{"compound": "FeNi4PdSb", "space_group": "P4/mmm", "method": "r²SCAN", "E_form [eV/atom]": -0.06}
{"compound": "tetragonal Zr2GeBiTe2", "space_group": "P-4m2, no. 115", "method": "MS-PBEl", "remark": "doubtful: it includes the strain energy of another functional's geometry", "E_form [eV/atom]": -0.68}
{"compound": "cubic SrCaFePbO6", "space_group": "F-43m, no. 216", "method": "HSE06", "remark": "doubtful: it includes the strain energy of another functional's geometry", "E_form [eV/atom]": -1.76}
{"compound": "tetragonal ZnHgSi2P4", "space_group": "I-4, no. 82", "method": "HSE06", "remark": "doubtful: it includes the strain energy of another functional's geometry", "E_form [eV/atom]": -0.25}